Simulation summary

At the r²SCAN level, the (11-20) surface of trigonal Zn3S2Te (P3m1) (4.0 Å thick layer) shows a specific surface energy of 0.3 J m-2.

According to r2SCAN+D3(BJ), the (10-10) surface of trigonal Ti2V4W3 (P-3m1) (11.3 Å thick layer) (remark: doubtful: it includes the strain energy of another functional's geometry) has a specific surface energy of 3.5 J m-2.

At the GGA-PBEsol level, the (10-10) surface of trigonal Ba2Pt4InSn (P-3m1) (8.0 Å thick layer) shows a specific surface energy of 1.2 J m-2.

According to GGA-PBEsol, the (101) surface of tetragonal Ca4AuZn (P4/mmm) (10.5 Å thick layer) has a specific surface energy of 0.9 J m-2.

According to SG4, the (010) surface of monoclinic Zr2IrZn (P2_1/m) (4.3 Å thick layer) (remark: doubtful: it includes the strain energy of another functional's geometry) has a specific surface energy of 1.9 J m-2.

According to HSE, the (010) surface of SrLaIr2Ge4 (Amm2) (4.4 Å film) (remark: doubtful: it includes the strain energy of another functional's geometry) has a specific surface energy of 1.0 J m-2.

At the SevenNet-l3i5 (machine-learned potential) level, the (110) surface of tetragonal Zn2OSe (I-42d) (5.4 Å thick layer) shows a specific surface energy of 0.4 J m-2.

According to SevenNet-0 (machine-learned potential), the (11-20) surface of rhombohedral Ba2PtSi (R3m) (4.3 Å thick layer) (remark: doubtful) has a specific surface energy of 0.3 J m-2.

At the PET-OMAD-S (machine-learned potential) level, the (11-20) surface of In3AlAs4 (P3m1) (10.5 Å film) shows a specific surface energy of 0.5 J m-2.

According to MACE-MPA-0 (machine-learned potential), the (010) surface of monoclinic FeAuSb4 (P2_1/c) (6.4 Å thick layer) (remark: doubtful) has a specific surface energy of 0.5 J m-2.

At the HSE level, the (11-20) surface of trigonal MgCuAs (P3m1) (8.2 Å thick layer) (remark: doubtful: it includes the strain energy of another functional's geometry) shows a specific surface energy of 0.8 J m-2.

At the r2SCAN+SOC level, the (010) surface of orthorhombic Y7Pt2Se2 (Imm2) (22.6 Å thick layer) (remark: doubtful: it includes the strain energy of another functional's geometry) shows a specific surface energy of 1.5 J m-2.

According to r²SCAN, the (001) surface of monoclinic Ti5O2 (C2/c) (13.4 Å thick layer) has a specific surface energy of 2.2 J m-2.

According to HSE, the (11-20) surface of rhombohedral YAgOSe (R-3m) (3.9 Å thick layer) has a specific surface energy of 0.5 J m-2.

According to GGA-PBEsol, the (11-20) surface of trigonal W2MoSiC4 (P3m1) (4.7 Å thick layer) has a specific surface energy of 2.1 J m-2.

At the HSE level, the (110) surface of FeNi5 (P4/mmm) (5.2 Å film) (remark: doubtful: it includes the strain energy of another functional's geometry) shows a specific surface energy of 1.6 J m-2.

At the CHGNet 0.3.0+D3(BJ) (machine-learned potential) level, the (110) surface of Rb2VF2Cl4 (C2/m) (11.2 Å film) shows a specific surface energy of 0.2 J m-2.

At the GGA-PBEsol level, the (11-20) surface of Cd2Zn3S3Se2 (R3m) (4.0 Å film) shows a specific surface energy of 0.3 J m-2.

According to r²SCAN, the (100) surface of PbTi2O5 (Pmmn) (5.6 Å film) has a specific surface energy of 0.9 J m-2.

At the MS-PBEl level, the (010) surface of MnFeB2 (Amm2) (8.7 Å film) (remark: doubtful: it includes the strain energy of another functional's geometry) shows a specific surface energy of 3.2 J m-2.

At the SG4 level, the (10-10) surface of Y2Zn6Ge3 (P-62m) (19.4 Å film) (remark: doubtful: it includes the strain energy of another functional's geometry) shows a specific surface energy of 1.2 J m-2.

At the PET-MAD-S 1.6 (machine-learned potential) level, the (010) surface of monoclinic HgZnSe2 (Cm) (10.3 Å thick layer) shows a specific surface energy of 0.3 J m-2.

According to PET-MAD-S 1.6 (machine-learned potential), the (100) surface of SrIr2In2 (P4/nmm) (6.7 Å film) has a specific surface energy of 1.1 J m-2.

According to GGA-PBEsol, the (001) surface of monoclinic HfVO4 (P2_1/c) (14.6 Å thick layer) has a specific surface energy of 0.9 J m-2.

At the vdW-DF-C09 level, the (10-10) surface of hexagonal LuIrAl (P-62m) (12.0 Å thick layer) (remark: doubtful: it includes the strain energy of another functional's geometry) shows a specific surface energy of 2.1 J m-2.

According to DFT-LDA, the (100) surface of tetragonal MnCoZn2 (I4/mmm) (5.5 Å thick layer) (remark: doubtful: it includes the strain energy of another functional's geometry) has a specific surface energy of 2.5 J m-2.

At the SevenNet-l3i5 (machine-learned potential) level, the (100) surface of TaNbN2 (Imm2) (4.3 Å film) shows a specific surface energy of 3.3 J m-2.

At the Stillinger-Weber (force field) level, the (11-20) surface of Cd3Zn2S2Te3 (R3m) (8.5 Å film) shows a specific surface energy of 0.6 J m-2.

According to MS-PBEl, the (001) surface of Fe6AlSi5 (Immm) (5.8 Å film) (remark: doubtful: it includes the strain energy of another functional's geometry) has a specific surface energy of 2.3 J m-2.

At the DFT-LDA level, the (010) surface of orthorhombic Cs2AgNbS4 (Fddd) (17.6 Å thick layer) (remark: doubtful: it includes the strain energy of another functional's geometry) shows a specific surface energy of 0.3 J m-2.

At the r²SCAN level, the (100) surface of Cs2NiBr5 (I4mm) (15.0 Å film) shows a specific surface energy of 0.1 J m-2.

At the HSE level, the (101) surface of Rh5Cu (P4/mmm) (10.4 Å film) (remark: doubtful: it includes the strain energy of another functional's geometry) shows a specific surface energy of 2.4 J m-2.